vacuum-separated ZrO2 (001) slab containing 2 cation planes and constructed from the non-centrosymmetric orthorhombic structure (space group Pca2_1), polar axis along c, 2 H2O adsorbed on each surface per 27 Å² cell by one-shot HSE06 on r2SCAN+rVV10 orbitals and geometries (remark: not checked against measurements; it may have no barrier to the lower form; sensitive to the arrangement of H; only metastable; the k-mesh can miss a band edge) → electron affinity of the P+ face measured from the bulk EC 0.88 eV, EA (bulk band edge, negative polar face) 1.14 eV